Calculated properties

crystal, symmetry, case, method, remark, result
"thermal ALD of MoSi2 on Si-terminated hexagonal MoSi2(10-11) from Mo(N(CH3)2)4, then Si2H6", -, "doses: 10 Pa for 2 s then 100 Pa for 10 s, with 5 s purges", a mean-field microkinetic model on optB88-vdW//rev-vdW-DF2 (worse than guessing on published processes), "this model missed its lab check; growth from the precursor alone may be false; the model has no sink for the precursor's carbon, so any that stays limits growth; saturation is unsure, as dense layers rebuild the surface; unlimited, CVD-like growth from an endless supply of gas, off the film's composition, with solid Si3N4 favoured", net Mo growth per cycle at 100 °C 10 atoms/nm²; net Si growth per cycle at 100 °C 13 atoms/nm²
"NH₂/NH-terminated β-Si₃N₄(10-10) (4.5 NH₂ nm⁻², 4.5 NH nm⁻²)", -, "band of the symmetric N-C stretch of CH3 bonded to N (3 modes per cell) at the reacting site after the step N-H* + Hf(NMe2)4 → N-Hf(NMe2)3* + HNMe2, computational cell 1.3 nm² in area", rev-vdW-DF2, the product may have lower forms, avg. bond length (stretching bonds) 1.451 angstrom
Si3 Ti5, "P6₃/mcm, #193", Os substitutional on Si, r2SCAN, -, local magnetic moment on Os 0 μ_B; relaxation volume 2.9 Å3; shortest Os-Ti interatomic distance 2.61 angstrom; shortest Os-Si interatomic distance 2.82 angstrom
single W adatom on Mn-substituted Cu(111) (Mn in 1/4 of the top layer), -, -, PBEsol, functionals disagree on its spin; the added element's arrangement is assumed, energy change on exchange with a top-layer atom -1.259 eV
O₂ on Ir(100), -, -, optB88-vdW//rev-vdW-DF2, the same calculation in rev-vdW-DF2 missed its lab check on binding energies, free energy of adsorption with harmonic vibrational contributions at 200 °C and 10 Pa -0.79 eV; free energy of adsorption with harmonic vibrational contributions at 300 °C and 10 Pa -0.54 eV; free energy of adsorption with harmonic vibrational contributions at 400 °C and 10 Pa -0.29 eV
"hydroxylated monoclinic HfO2(001), with 7.6 bridging OH per nm², then modified (OH replaced by Cl: 0.9 per nm²)", -, "recoil ejection of Cl from the surface, T = 0 K, cell area A = 1.06 nm², E_recoil = 6.525 eV, outward and ⊥ surface, outermost Cl bound to 2 substrate Hf atoms, single trajectory", r2SCAN molecular dynamics, -, atomic-sphere magnetic moment of the Cl at t = 8.8 fs 0.00 μ_B; atomic-sphere magnetic moment of the Cl at t = 17.8 fs 0.00 μ_B; atomic-sphere magnetic moment of the Cl at t = 28.3 fs 0.00 μ_B; atomic-sphere magnetic moment of the Cl at t = 38.8 fs 0.00 μ_B; atomic-sphere magnetic moment of the Cl at t = 50.8 fs 0.00 μ_B; atomic-sphere magnetic moment of the Cl at t = 62.8 fs 0.00 μ_B
pre-reaction complex of the gas-phase ligand exchange RuO(CH₃)₂F₂ + Al(CH₃)₃ → RuO(CH₃)₃F + Al(CH₃)₂F, -, 2S+1 = 1, PW6B95-D3(BJ)//ωB97X-D3(BJ), not checked against measurements, relative enthalpy at 298 K (vs. separated reactants) -56.6 kJ mol⁻¹
a Si vacancy near the interface of SiO2 on 4H-SiC(1-100), -, "5.6 Å into the 4H-SiC from interface 2, at a site bonded to 4 C", HSE06, one site in one model; the defect moves or rebonds away from this site; this method missed its lab check; includes rebonding, ΔQ (+1/-1) 9.4 amu^½ Å
"one Cr atom on free-standing pristine monolayer 1H-WSe2, at 2% biaxial tension", -, at the transition state for passing through, r2SCAN+rVV10, -, distance from the sheet's mid-plane 0.84 angstrom; q_Bader(Cr) 0.72 e; Hirshfeld magnetic moment of Cr 1.79 μ_B; total magnetic moment 2 μ_B; nearest-neighbor Cr–Se distance 2.29 angstrom; nearest-neighbor Cr–W distance 2.34 angstrom
alpha-Al₂O₃, "R-3c, #167", "C substitutional on Al next to a Ga substitutional on Al, charge +3, spin 1, about C1 symmetry, nucleus: Ga with 5 O at 1.84 to 2.11 Å, part of the defect, 3.36 Å from the atom with the most spin", r2SCAN on HSE06 geometries, the isotropic part lacks core polarization; in a test radical the isotropic part was over 25% off the all-electron value, A_iso(⁶⁹Ga) -5.96 MHz; ⁶⁹Ga anisotropic hyperfine parameter b (A∥ = a + 2b) 0.35 MHz
Ag_Si substitutional defect at the (011) twin boundary in MnP-type NiSi, -, 0.66 nm² per solute atom, RPBE, not checked against measurements, energy change on moving the solute from a substitutional site in bulk NiSi to the most stable segregation site 0.07 eV
amorphous phase of In-Ga-Zn-O with 5:1:6 cation stoichiometry, -, "O atom (neighbours Zn at 1.94 Å (which has 4 O), Zn at 1.94 Å (4 O), In at 2.14 Å (6 O); 3.61 Å from the defect) at an O vacancy (charge 0; the missing O was bonded to 1 In and 3 Zn; nearest metals In at 1.8 Å, Zn at 1.9 Å, Zn at 2.1 Å, Zn at 2.7 Å and Zn at 3.7 Å)", r2SCAN ΔSCF, not checked against measurements; a learned potential made the glass, O 1s core-level binding energy shift relative to the O average in the defect-free film -0.20 eV
diamond cubic Si, Fd-3m, "interstitial Cu, charge 0, spin 1/2, about Td symmetry, nucleus: Si with 4 Si at 2.35 to 2.36 Å, 4.78 Å from the atom with the most spin, mean of 4 alike", PBEsol on HSE06 geometries, probably depends on the cell's size, local spin population from Voronoi analysis 0.025 electrons
hydroxylated (101) face of α-cristobalite SiO₂ with 4.9 OH nm⁻² present as single silanols, -, "band of the Si-O stretch of O bonded to Hf and Si (mixed with the Hf-O stretch of O bonded to Hf and Si; one mode per cell) at the reacting site after the step O-Hf(C5H5)(NMe2)(OH)* + H2O → O-Hf(C5H5)(OH)2* + HNMe2 (earlier: HfCp(NMe2)3 binds at O-H and loses NMe2 as HNMe2, then H2O replaces the grafted group's NMe2 with OH, releasing HNMe2), computational cell 1.6 nm² in area", rev-vdW-DF2, the product may have lower forms, avg. bond length (stretching bonds) 1.611 angstrom
layer of atomic F on the Al-terminated γ-TiAl(110) surface, -, "indices of the four-atom cell, 4.4 F atoms/nm²", r2SCAN+rVV10 on rescaled rev-vdW-DF2 geometries, the same calculation in rev-vdW-DF2 missed its lab check on pure metals; the slab may have a lower magnetic state, "reaction energy per F atom for HF(g) → F* + ½ H₂(g), negative if exothermic -1.80 eV"
free-standing (101) slab of tetragonal (P42/nmc) Hf₀.₅Zr₀.₅O₂ with 6 cation layers, -, "hkl referred to a 3.6×3.6×5.2 Å cell, Hf/Zr alternating planes, clean surfaces, 2 Sc substituting Hf and 1 O vacancy per 45 Å², dopants in the topmost cation layer", r2SCAN+rVV10, not checked against measurements; the doped film is only metastable, mean bond-vector displacement upon doping in cation plane 1 from the face nearest the dopants 0.47 angstrom; mean bond-vector displacement upon doping in cation plane 2 from the face nearest the dopants 0.22 angstrom; mean bond-vector displacement upon doping in cation plane 3 from the face nearest the dopants 0.06 angstrom; mean bond-vector displacement upon doping in cation plane 4 from the face nearest the dopants 0.02 angstrom; mean bond-vector displacement upon doping in cation plane 5 from the face nearest the dopants 0.01 angstrom; mean bond-vector displacement upon doping in cation plane 6 from the face nearest the dopants 0.01 angstrom
Ga1 In1 O4 Zn1, "P2/m, #10", "Sn substitutional on Ga next to a vacancy on the In sublattice, ordered cation arrangement, at the In site with 6 O nearest neighbours, mean distance 2.19 Å, net magnetization 2 μB in charge state 0 and 1 μB in charge state -1", HISS, "one charge is never the lowest (negative U); the same atoms are lower as another defect; such barriers missed their lab check, and real ones can be far lower", "E_b (Marcus), electron capture, q = 0 0.23 eV; Marcus barrier height for hole trapping at the defect with charge -1 0.02 eV"
As1 B1, "F-43m, #216", "Au substituting for B at the As core of a 90° Shockley partial, Burgers vector 1/6⟨112⟩, line along ⟨110⟩, glide plane (111), core structure: glide set, with the double-period reconstruction, one defect per 13.5 Å of line", r2SCAN, not checked against measurements, "charge transition level ε(+1/0) in the bulk, relative to the VBM 0.11 eV; charge transition level ε(0/-1) in the bulk, relative to the VBM 0.53 eV; charge transition level ε(-1/-2) in the bulk, relative to the VBM 1.12 eV"
second TS of aqueous-phase Si-O cleavage by HF in the low-k OSG model cluster Si(CH₃)(OH)₂-OSiH₃, -, "4 further explicit waters, etchant at 1 mol/L, associative path; at this point: H transfer", B3LYP-D4/C-PCM, -, length of the Si–O bond to the leaving group 1.884 angstrom; imaginary frequency magnitude 606 cm⁻¹
AlP (F-43m) with Mg on 3.12% of the Al sites (7.6×10²⁰ cm⁻³), -, "periodic array of neutral dopants, at the undoped r2SCAN lattice, no spin-orbit coupling", HSE06 on r2SCAN geometries, not checked against measurements, Fermi level position below the valence band maximum of the undoped host at the same hole concentration with a jellium background 0.139 eV
short-circuited Pt(111)/wurtzite Al₀.₆₇Sc₀.₃₃N(0001)/Pt(111) capacitor, -, "8 cation planes thick, ordered alloy with zigzag chains of the rarer cation, fcc Pt strained to fit the film, abrupt single-domain model, polarized from bottom to top, with one N vacancy in the layer of cation plane 5 from the bottom, one per 55 Å², neutral cell, planes counted from the interface that the polarization points away from", r2SCAN+rVV10, not checked against measurements, "local band energy relative to E_F in cation plane 7, with the defect minus without -0.36 eV; local band energy relative to E_F in cation plane 8, with the defect minus without -0.16 eV"
As1 Ga1, -, "Ir substitutional on Ga, with 1 × 10²⁰ cm⁻³ of charge-neutral defects", PBEsol (partly with r2SCAN force constants) + T-matrix and Boltzmann transport, "the same calculation in r2SCAN missed its lab check; rough, as its electronic state depends on the k-points; the force constants are rough; sensitive to a small gap between the defect's levels", phononic thermal conductivity k_ph at 200 K 17.5 W/(m·K); phononic thermal conductivity k_ph at 400 K 11.1 W/(m·K); phononic thermal conductivity k_ph at 600 K 8.17 W/(m·K)
CH3CH2OH adsorbed on Ru(0001) precovered with 2.9 PF3 per nm², -, 1.02 nm² cell, r2SCAN+rVV10//rev-vdW-DF2, the same calculation in rev-vdW-DF2 missed its lab check on clean surfaces, adsorbate binding energy (negative = attractive) -1.19 eV; change in E_ads with respect to the pristine surface (positive = less strongly bound) -0.18 eV
Co diffusion along the Σ5 (310)[001] symmetric tilt grain boundary in bcc Nb, -, -, RPBE, "the same calculation in r2SCAN missed its lab check; metastable, as the host can rebuild around the defect", solute segregation energy from the preferred site in bulk niobium (negative for binding) -0.23 eV